## amorphous InGaZnO4 (cooled at 3 K/ps), Zn atom (bonded to 4 O; 2.26 Å from the defect) at interstitial H (charge +1; as a hydroxyl; nearest metals Zn at 2.3 Å, Ga at 2.4 Å, Zn at 2.4 Å, In at 2.6 Å and Zn at 2.7 Å)
r²SCAN results
remark: such values missed their lab check; a learned potential made the glass
quadrupole coupling C_Q of ⁶⁷Zn: 13.4 MHz
field-gradient asymmetry η: 0.77